First-principles data

According to r2SCAN+rVV10, Y3ThAs4(201) [Cmmm, no. 65] has a work function φ of 3.4 eV.
At the r2SCAN+rVV10 level, Zr3Pd4(3-2-12) [R-3, no. 148] shows a work function φ of 4.1 eV.
According to r2SCAN meta-GGA, Zr4CoPd(111) [I422, no. 97] has a work function φ of 3.6 eV.
According to r2SCAN meta-GGA, Li3AgZn(10-1) [P21/m, no. 11] has a work function φ of 2.8 eV.
At the r2SCAN meta-GGA level, Sc6Ni2Ge(010) [Immm, no. 71] (no spin) shows a work function φ of 2.8 eV.
At the r2SCAN meta-GGA level, Ta3Nb2Ge4(20-1) [P21/c, no. 14] shows a work function φ of 4.4 eV.
At the r2SCAN+rVV10 level, the (331) surface of Ru2NbAl [Fm-3m] shows a work function φ of 4.5 eV.
According to r2SCAN meta-GGA, the (10-10) surface of D019 MoRh3 [P63/mmc] has a work function φ of 4.8 eV.